First-principles data

r2SCAN gives the 10 non-hydroxyl O atoms (those within 4 Å of the defect) at interstitial H (charge -1; as a hydroxyl; nearest metals Ga at 2.4 Å, Zn at 2.5 Å, Zn at 2.5 Å, In at 2.6 Å and In at 3.1 Å) in amorphous InGaZnO4 of low density (5.24 g/cm³) (remark: not checked against measurements; a learned potential made the glass; metals trap two of the electrons, and in HSE06 such forms are almost never as stable as charge +1; includes a lasting rearrangement of the glass; without the cell's charged background, about 0.2 eV higher per unit of positive charge) an initial-state ⟨EB(defect) − EB(no defect)⟩ for the O 1s level of the same atoms of -0.30 eV.